Computed values

tetragonal CaZnTi2O6 [P42mc]
functional: r²SCAN with independent particles and HSE06's gap, where absorption reaches 1 per μm
remark: 0.34 eV above the gap
photon energy at which absorption reaches 1 per μm: 3.96 eV

La3Th [Pm-3m]
functional: r2SCAN meta-GGA
volume: 35.0 Å³/atom